Within r²SCAN+U+rVV10, monoclinic YCrBr6 (space group C2, no. 5) is found to have a layer net moment of 3 μB per formula unit, a layer thickness between outermost nuclei of 3.01 Å, a layer spacing in the crystal of 6.23 Å and a shortest contact between layers of 3.78 Å.
monoclinic Ni2CoCl6 (space group C2/m, no. 12) was studied in r²SCAN+U+rVV10, where its layer net moment equals 7 μB per formula unit, its layer thickness between outermost nuclei equals 2.67 Å, its layer strain when freed equals 0.0 %, its layer spacing in the crystal equals 5.73 Å and its shortest contact between layers equals 3.64 Å.
Within r²SCAN+rVV10, hexagonal VS2 (space group P63mc, no. 186) is found to have a layer net moment of 1 μB per formula unit, a layer thickness between outermost nuclei of 2.85 Å, a layer strain when freed of 0.0 %, a layer spacing in the crystal of 5.84 Å and a shortest contact between layers of 3.54 Å.
Within r²SCAN+rVV10, monoclinic CoMnSe4 (space group P2/m, no. 10) is found to have a layer net moment of 2.85 μB per formula unit, a layer thickness between outermost nuclei of 2.89 Å, a layer spacing in the crystal of 5.44 Å and a shortest contact between layers of 3.39 Å.
Within r²SCAN+U+rVV10, monoclinic NiMn2O6 (space group C2/m, no. 12) is found to have a layer net moment of 6 μB per formula unit, a layer thickness between outermost nuclei of 1.90 Å, a layer strain when freed of -0.2 %, a layer spacing in the crystal of 4.40 Å and a shortest contact between layers of 2.97 Å.
Within r²SCAN+rVV10, hexagonal TaS2 (space group P63/mmc, no. 194) is found to have a layer net moment of 0.70 μB per formula unit, a layer thickness between outermost nuclei of 3.11 Å, a layer strain when freed of 0.0 %, a layer spacing in the crystal of 6.68 Å and a shortest contact between layers of 3.56 Å.
Nb7S12 (space group C2/m) was studied in r²SCAN+rVV10, where its layer net moment equals 0.77 μB per formula unit, its layer thickness between outermost nuclei equals 9.40 Å, its layer strain when freed equals 0.0 %, its layer spacing in the crystal equals 12.42 Å and its shortest contact between layers equals 3.58 Å.
Within r²SCAN+rVV10, Mn2VS6 (space group C2/m) is found to have a layer net moment of 4.64 μB per formula unit, a layer thickness between outermost nuclei of 2.82 Å, a layer strain when freed of 0.0 %, a layer spacing in the crystal of 5.87 Å and a shortest contact between layers of 3.57 Å.